DFT results

r2SCAN+rVV10 gives a shorted capacitor of wurtzite Al0.67Sc0.33N (0001) between Pt(111) electrodes (8 cation planes thick, ordered alloy with zigzag chains of the rarer cation, fcc Pt strained to fit the film, abrupt single-domain model, with Ti in place of the metal of the electrode's first plane at its top interface, polarized away from the top interface, planes counted from the interface that the polarization points away from) (remark: not checked against measurements; an electrode reconstructed) an average Bader charge of the cations in cation plane 7 of 2.23 e and an average Bader charge of the cations in cation plane 8 of 2.18 e.